Simulation summary

Fe2 Ni3 O8 Ti1 (P4₃32, No. 212) by r2SCAN+U => cell volume per atom 10.4 Å³/atom
Mo1 N2 W1 (P6₃/mmc, No. 194), NM calculation by r2SCAN => incompressibility 381 GPa
BaLa2S4 (I-42d) by HSE06 => calculated VBM–CBM gap 3.03 eV
Heusler GdPd₂Sb by r2SCAN => magnetic moment per atom 0.00 μB/atom
Ba2 F6 Mg1 (Fm3̄m, No. 225) by r2SCAN0 => calculated smallest valence-to-conduction band separation at the same k-point 9.97 eV, D_calc 5.23 g/cc, signed distance to the hull of all other phases (positive above) 65 meV/atom
La2CuNiO6 (P21/c) by r2SCAN => D_calc 7.26 g/cc, signed distance to the hull of all other phases (positive above) 1 meV/atom, energy of cohesion 5.72 eV per atom, density of states at the Fermi level 0.10 per eV per atom
Ag1 Cr1 F6 Li1 (C2/c, No. 15) by r2SCAN+U (remark: the magnetic order is undecided) => site magnetic moment (max.) 2.20 μ_B, saturation magnetization 0.22 T, energy of the lowest non-ferromagnetic order relative to the ferromagnetic state 0.0 meV per magnetic atom
Mg1 Sc1 Si1 (P4/nmm, No. 129) by r2SCAN => D_calc 2.81 g/cc, signed distance to the hull of all other phases (positive above) 141 meV/atom, energy of cohesion 3.92 eV per atom, density of states at the Fermi level 0.65 per eV per atom
vanadium tribromide (R3̄c, No. 167) by r2SCAN+U => calculated smallest valence-to-conduction band separation at the same k-point 0.52 eV
RbCrCl3 (P4/mbm) by r2SCAN+U => magnetic moment per atom 0.80 μB/atom
Mg1 O2 V1 (R3̄m, No. 166) by PBE => cell volume per atom 9.6 Å³/atom
MAX-phase Zr₂GaC by r2SCAN => formation enthalpy -0.83 eV per atom
K3 O12 U4 (P4mm, No. 99) by r2SCAN => magnetic moment per atom 0.00 μB/atom
N5 Ta4 Ti6 (Amm2, No. 38) by r2SCAN => cell volume per atom 12.6 Å³/atom
H3 Li1 Mn1 (R3c, No. 161) by r2SCAN => formation enthalpy -0.17 eV per atom
Br6 Rb2 Sc1 Tl1 (Fm3̄m, No. 225) by r2SCAN+rVV10 => cell volume per atom 37.4 Å³/atom